Simulation summary

## CsSc4Se6 (P2/m)
r2SCAN meta-GGA results
surface energy for the energetically favored orientation and termination: 0.18 J/m²
work function of the most stable termination of the lowest-energy surface: 0.89 eV

## RuScBa$_{3}$AsO$_{4}$ (P4/nmm)
r²SCAN+rVV10 results
surface energy for the energetically favored orientation and termination: 0.56 J/m²
work function of the most stable termination of the lowest-energy surface: 1.76 eV

## Re$_{4}$Mo$_{2}$V$_{3}$N$_{8}$ (P-6m2)
r2SCAN meta-GGA results
surface energy for the energetically favored orientation and termination: 1.61 J/m²
work function of the most stable termination of the lowest-energy surface: 7.25 eV

## LaSc12Zr3N16 (I4/mmm)
r2SCAN meta-GGA results
surface energy for the energetically favored orientation and termination: 0.80 J/m²
work function of the most stable termination of the lowest-energy surface: 1.33 eV

## Zn$_{2}$Pd$_{4}$CsAs$_{2}$ (P4/mmm)
r²SCAN+rVV10 results
surface energy for the energetically favored orientation and termination: 0.44 J/m²

## Mg2Hf2C (P-3m1)
r2SCAN meta-GGA results
surface energy for the energetically favored orientation and termination: 0.76 J/m²
work function of the most stable termination of the lowest-energy surface: 3.98 eV

## Sc$_{12}$K$_{2}$Ge$_{3}$PS$_{11}$ (Ama2)
r2SCAN meta-GGA results
surface energy for the energetically favored orientation and termination: 0.35 J/m²
work function of the most stable termination of the lowest-energy surface: 0.80 eV

## Rh$_{2}$Pt$_{2}$La$_{7}$KTe$_{6}$ (P-3m1)
r²SCAN+rVV10 results
surface energy for the energetically favored orientation and termination: 0.54 J/m²
work function of the most stable termination of the lowest-energy surface: 1.26 eV

## Nb5IrB4 (Pmmn), element: Ir
r2SCAN meta-GGA results
surface energy for the energetically favored orientation and termination: 2.80 J/m²
work function of the most stable termination of the lowest-energy surface: 4.63 eV
top-view Ir coverage of the most stable facet: 76 %

## Ga$_{5}$Y$_{4}$Sr (Cmcm)
r²SCAN+rVV10 results
surface energy for the energetically favored orientation and termination: 0.40 J/m²
work function of the most stable termination of the lowest-energy surface: 2.43 eV

## In$_{4}$Sc$_{6}$Y$_{2}$Ba$_{2}$O$_{3}$ (I4/mmm)
r2SCAN meta-GGA results
surface energy for the energetically favored orientation and termination: 0.24 J/m²
work function of the most stable termination of the lowest-energy surface: 1.68 eV